F5 Li2 V1 (C2/c) was studied in r2SCAN+U, where its enthalpy of formation equals -3.20 eV/atom.
Within r2SCAN, Ba1 Zn1 (Pm3̄m) is found to have an enthalpy of formation of -0.16 eV/atom.